{"compound": "Zn3AuPt2", "space_group": "P4/mmm", "system": "at 3 GPa", "method": "r2SCAN+D3(BJ)-ATM", "computed band-gap energy [eV]": 0.00}